Computed values

formula	symmetry	method	largest coupling of a longitudinal thickness vibration [%]	largest longitudinal piezoelectric strain coefficient [pC/N]	largest longitudinal piezoelectric stress coefficient [C/m²]	largest transverse coefficient e31,f of a clamped film [C/m²]	largest longitudinal piezoelectric voltage coefficient [mV m/N]	largest harvesting figure e31,f²/ε [GPa]
YBiV2O8	I-4	r2SCAN	0.4	5.7	0.56	1.07	16.5	3.4
Cs2AsCl5	I4mm	r2SCAN+rVV10	0.3	3.5	0.07	0.08	63.0	0.1